DFT results

## Al2VTi(100) in I4/mmm, film thickness 5.8 Å
r2SCAN+D3(BJ)-ATM results
remark: doubtful: the cells may be in different spin or electronic states, so their differences needn't come from the stated change
surface energy: 1.99 J m-2

## NbTaC2(11-20) in R3m, film thickness 6.2 Å
hybrid DFT (HSE06) results
remark: doubtful: it includes the strain energy of another functional's geometry
surface energy: 3.53 J m-2

## FeBaSi3(100) in I4mm, film thickness 8.5 Å
MACE-MPA-0 (machine-learned potential) results
surface energy: 0.85 J m-2

## Cu2NiLa(001) in P-1, film thickness 12.0 Å
GAM results
remark: doubtful: it includes the strain energy of another functional's geometry
surface energy: 1.26 J m-2

## Al4Ni2PtIr(100) in I4mm, film thickness 10.1 Å
OFR2 results
remark: doubtful: it includes the strain energy of another functional's geometry
surface energy: 1.65 J m-2

## BaMgAg2In in I-4m2, (100) surface, 9.0 Å film
GAM results
remark: doubtful: it includes the strain energy of another functional's geometry
surface energy: 0.54 J m-2

## B19 IrW(110), film thickness 10.5 Å
vdW-DF-C09 results
remark: doubtful: it includes the strain energy of another functional's geometry
surface energy: 4.18 J m-2

## Pd3Pt5(110) in P4/mmm, film thickness 9.8 Å
EAM (force field) results
surface energy: 2.07 J m-2

## Ir3Al4 in R-3m, (0001) surface, 6.7 Å film
PET-MAD-S 1.6 (machine-learned potential) results
surface energy: 1.74 J m-2

## PtSi (platinum silicide) in I4/mcm, (100)-oriented surface, film thickness 8.2 Å
hybrid DFT (HSE06) results
remark: doubtful: it includes the strain energy of another functional's geometry
surface energy: 1.35 J m-2

## Ta4WC5 in C2/m, (100) surface, 4.5 Å film
hybrid DFT (HSE06) results
remark: doubtful: it includes the strain energy of another functional's geometry
surface energy: 3.55 J m-2

## Fe2Mn(001) in Fmmm, film thickness 6.0 Å
DFT-PBEsol results
surface energy: 2.96 J m-2

## Rb4CsBr5(110) in I4/mmm, film thickness 13.9 Å
HISS+SOC results
remark: doubtful: it includes the strain energy of another functional's geometry
surface energy: 0.09 J m-2

## LaSb2 in P21/c, (010) surface, 10.9 Å film
DFT (r2SCAN) results
remark: doubtful: it includes the strain energy of another functional's geometry
surface energy: 0.68 J m-2

## Cu3Ni(110) in P4/mmm, film thickness 3.5 Å
DFT-PBEsol results
surface energy: 2.07 J m-2

## TiZrHf2N4(11-20) in R-3m, film thickness 6.3 Å
hybrid DFT (HSE06) results
remark: doubtful: it includes the strain energy of another functional's geometry
surface energy: 2.92 J m-2

## Ni2Ru5(10-11) in R-3m, film thickness 11.4 Å
vdW-DF3-opt1 results
remark: doubtful: it includes the strain energy of another functional's geometry
surface energy: 2.90 J m-2

## ZnO (zinc(II) oxide) in Pnma, (001)-oriented surface, film thickness 7.8 Å
PET-OMAD-S (machine-learned potential) results
surface energy: 0.53 J m-2

## WCr in P4/nmm, (001) surface, 18.0 Å film
DFT-PBEsol results
surface energy: 4.13 J m-2

## Rb2Sb2Al2O7(10-11) in P-3m1, film thickness 12.7 Å
DFT-PBEsol results
surface energy: 0.83 J m-2

## Fe4MoTa(10-10) in P-3m1, film thickness 8.1 Å
EAM (force field) results
surface energy: 2.38 J m-2

## AuMgBa2(11-20) in R3m, film thickness 9.5 Å
PET-OMat-S (machine-learned potential) results
surface energy: 0.31 J m-2

## Al3NiY(001) in Pnma, film thickness 21.1 Å
HSEsol results
remark: doubtful: it includes the strain energy of another functional's geometry
surface energy: 1.88 J m-2

## SrTiO3 (strontium titanium oxide) in P21/m, (010)-oriented surface, film thickness 7.7 Å
DFT-PBEsol results
surface energy: 0.78 J m-2

## Zn2MgN2(11-20) in P-3m1, film thickness 6.6 Å
WC results
surface energy: 1.77 J m-2

## PdYAs2(101) in P4/nmm, film thickness 11.1 Å
DFT (r2SCAN) results
remark: doubtful: the cells may differ in a second way, such as a distortion that only some of them made, so their differences needn't come from the stated change
surface energy: 0.90 J m-2

## Sr3SiO(100) in Pnma, film thickness 7.1 Å
DFT (r2SCAN) results
surface energy: 0.60 J m-2

## Rb (rubidium) in I4/mmm, (001)-oriented surface, film thickness 21.3 Å
DFT (r2SCAN) results
surface energy: 0.10 J m-2

## Co2Sc5(110) in C2/c, film thickness 10.8 Å
BEEF-vdW results
remark: doubtful: it includes the strain energy of another functional's geometry
surface energy: 1.43 J m-2

## Mn5V4Nb(101) in P4/mmm, film thickness 5.6 Å
r2SCAN+rVV10 results
remark: doubtful: it includes the strain energy of another functional's geometry
surface energy: 3.89 J m-2

## MoZrN2(10-10) in P31m, film thickness 6.0 Å
PET-OMat-S+D3(BJ) (machine-learned potential) results
surface energy: 3.12 J m-2

## NbPdSi in Pnma, (010) surface, 7.5 Å film
rMS-RPBEl results
remark: doubtful: it includes the strain energy of another functional's geometry
surface energy: 2.40 J m-2